DFT results

N_O-H complex near the a-Al$_2$O$_3$/a-InGaZnO$_4$ interface (z = 0.6 Å into amorphous InGaZnO$_4$, with z = 0 at interface 2) was studied in r2SCAN meta-GGA (remark: one site in one model; shallow levels aren't counted; the passivant doesn't stay bonded at the defect; includes a wider rearrangement of the stack; a more oxidized form may be more stable), where its stable charge state at the VBM of amorphous InGaZnO$_4$ equals 6 e and its stable charge state at the CBM of amorphous InGaZnO$_4$ equals 0.00 e.
Fe_Ga-H complex near the a-HfO$_2$/a-InGaZnO$_4$ interface (z = 2.9 Å into amorphous InGaZnO$_4$, with z = 0 at interface 1) was studied in TASK (remark: one site in one model; shallow levels aren't counted), where its stable charge state at the VBM of amorphous InGaZnO$_4$ equals 2 e and its stable charge state at the CBM of amorphous InGaZnO$_4$ equals 1 e.
Within HSE06 hybrid DFT, O vacancy with added N near the amorphous SiO$_2$/amorphous InGaZnO$_4$ interface (z = 2.2 Å into amorphous InGaZnO$_4$, with z = 0 at interface 1) (remark: one site in one model; shallow levels aren't counted; the passivant doesn't stay bonded at the defect; includes a wider rearrangement of the stack; a more oxidized form may be more stable) is found to have a stable charge state at the VBM of amorphous InGaZnO$_4$ of 5 e.